DFT results

r2SCAN gives Ti₇Ge (Ama2, No. 40) a ρ of 5.00 g/cm3, a formation energy with respect to competing phases of 45 meV/atom, an energy of cohesion of 4.79 eV atom⁻¹ and a density of states at the Fermi level of 0.78 per eV per atom.